Computed values

Within rVV10, GaAl3N3Sb in P3m1 (remark: without LO-TO splitting) is found to have a maximum zone-center phonon frequency (no LO-TO splitting) of 733 cm^-1.
Within PET-OMat-S+D3(BJ) (machine-learned potential), 4H-SnS₂ (under uniaxial strain of -1.2% in the [112̄0] direction) is found to have a total energy per atom referenced to zero strain of 1.248 meV/atom and a uniaxial stress (+ tensile, − compressive) of -1.477 GPa.
Mg2Zn2S3Se in R3m was studied in GGA-PBEsol (remark: without LO-TO splitting), where its maximum zone-center phonon frequency (no LO-TO splitting) equals 379 cm^-1.
CdZn2STe2 in I-4m2 (+3% uniaxial strain along [001], other dimensions held) was studied in DD-PBE0, where its computed energy gap equals 1.5 eV.
Within GGA-PBEsol, BePb₂SSe₂ in P3̄m1 (remark: without LO-TO splitting) is found to have a maximum zone-center phonon frequency (no LO-TO splitting) of 312 cm^-1.
Sr₂ZnO₃ in Pnma ((100) biaxial strain, ε = +1%) was studied in MACE-MPA-0 (machine-learned potential), where its total energy per atom referenced to zero strain equals 1.209 meV/atom and its mean in-plane stress σ_∥ (positive = tensile) equals 1.241 GPa.
Within N12, CuAlI₄ in I4̄ (remark: doubtful: it relaxed to a cell whose proportions differ from the given one's by over 8%) is found to have a harmonic mean of the directional hole effective masses of 2.033 m_0.
InSnSb in P3m1 (under uniaxial strain of +1.5% in the [0001] direction) was studied in GGA-PBEsol (remark: without LO-TO splitting), where its maximum zone-center phonon frequency (no LO-TO splitting) equals 123 cm^-1.
Within vdW-DF-cx, BGaAlP₃ in P3m1 is found to have a formation energy per atom of -0.3 eV atom⁻¹.
HfNi4 in I4/m (on the lattice of TaNi4) was studied in HSE, where its density of states within about 0.2 eV of the Fermi energy equals 0.609 states/eV per atom.
Within HISS, Ag2In in Cmcm (-1.5% biaxial strain in the (001) plane) is found to have a density of states within about 0.2 eV of the Fermi energy of 0.243 states/eV per atom, a total energy per atom referenced to zero strain of 2.986 meV/atom and a mean in-plane stress σ_∥ (positive = tensile) of -1.751 GPa.
Within GGA-PBEsol, InGa4As2Sb3 in R3m is found to have a formation energy per atom of -0.2 eV atom⁻¹.